DFT results

According to B3LYP-D4/C-PCM, the fourth transition state in the aqueous cleavage of the Si-N bond of Si(OH)3-NH2 (a cluster model of silicon nitride) by NH2O⁻ (3 further explicit waters, etchant at 1 mol/L, associative path; at this point: Si-N breaks) has an internuclear distance of the scissile Si–N bond to the leaving group of 2.383 angstrom and an imaginary-mode frequency νi (magnitude) of 173 cm-1. According to B3LYP-D4/C-PCM, the first intermediate in the aqueous cleavage of the Si-N bond of SiF3-N(SiH3)2 (a cluster model of silicon nitride) by HF with acetic acid (3 further explicit waters, etchant at 1 mol/L, its parts already together, associative path; at this point: adduct) has an internuclear distance of the scissile Si–N bond to the leaving group of 1.729 angstrom. According to ωB97X-D3(BJ), gaseous Si(NHtBu)⁻ (triplet, anion of: (tert-butylamido)silicon) (remark: a ground state's spin is unsure; the ion is at best metastable) has an interatomic distance d(Si-N) of 1.826 angstrom. At the B3LYP-D4/C-PCM level, the second transition state in the aqueous cleavage of the Si-N bond of Si(NH2)2F-NHSiH3 (a cluster model of silicon nitride) by F⁻ (6 further explicit waters, etchant at 1 mol/L, associative path; at this point: 2 H transfers) shows an internuclear distance of the scissile Si–N bond to the leaving group of 1.769 angstrom and an imaginary-mode frequency νi (magnitude) of 634 cm-1. According to B3LYP-D4/C-PCM, the third intermediate in the aqueous cleavage of the Si-N bond of Si(NH2)3-NH2 (a cluster model of silicon nitride) by water (helped by HF) (3 further explicit waters, etchant at 1 mol/L, associative path; at this point: adduct) has an internuclear distance of the scissile Si–N bond to the leaving group of 2.063 angstrom, an interatomic distance between Si and O in the new bond of 1.772 angstrom and an angle θ between the newly formed bond and the bond to the leaving group (LG) of 180 deg. According to B3LYP-D4/C-PCM, the second transition state in the aqueous cleavage of the Si-N bond of Si(NHSiH3)(OH)2-NHSiH3 (a cluster model of silicon nitride) by water (3 further explicit waters, in pure water, associative path; at this point: H transfer) has an internuclear distance of the scissile Si–N bond to the leaving group of 1.807 angstrom and an imaginary-mode frequency νi (magnitude) of 220 cm-1. According to B3LYP-D4/C-PCM, the third intermediate in the aqueous cleavage of the Si-N bond of Si(NH2)F2-N(SiH3)2 (a cluster model of silicon nitride) by HF with H3O⁺ (3 further explicit waters, etchant at 1 mol/L, its parts already together, associative path; at this point: adduct) has an internuclear distance of the scissile Si–N bond to the leaving group of 1.953 angstrom, an interatomic distance between Si and O in the new bond of 1.804 angstrom and an angle θ between the newly formed bond and the bond to the leaving group (LG) of 91 deg. According to B3LYP-D4/C-PCM, the third transition state in the aqueous cleavage of the Si-N bond of Si(NHSiH3)2(OH)-NHSiH3 (a cluster model of silicon nitride) by HF with H3O⁺ (3 further explicit waters, etchant at 1 mol/L, its parts already together, associative path; at this point: Si-N breaks) has an internuclear distance of the scissile Si–N bond to the leaving group of 2.648 angstrom and an imaginary-mode frequency νi (magnitude) of 88 cm-1.